Simulation summary

Au2SiTe4, (101) film, about 10 Å thick (on the ordered crystal's own axes), with Se for the outermost Te | r2SCAN | electron work function: 5.28 eV
Sc$_4$Ir$_3$ (space group R-3m), (0001)-oriented surface, 14.6 Å thick film | PBEsol | electron work function: 2.89 eV